With r²SCAN+rVV10, we obtain for a free-standing (101) film of 8 cation layers cut from polar orthorhombic (Pca21) Hf0.5Zr0.5O2 (polar axis c, Hf and Zr in alternate planes, at +1.5% biaxial strain, with 1 × (OH⁻ added on the positive face and H⁺ added on the negative face) per 38 Å² cell) (remark: not checked against measurements; the bare film is only metastable; sensitive to the arrangement of H) an IE shift vs. bare film (from bulk E_v, avg. of both faces) of 0.15 eV. With HISS, we obtain for an O–O defect pair (Oᵢ–Oᵢ) in monoclinic InGaZnO₄ [P2/m] (ordered-cation model, N↑ − N↓ equivalent to 1 μB at q = +1 and 0 μB at q = 0) (remark: one charge is never the lowest (negative U); the pair isn't bound at some charges; this method missed its lab check) a (1+/0) defect level above the top of the valence band of 1.16 eV and a (1+/0) defect level below the bottom of the conduction band of 2.89 eV.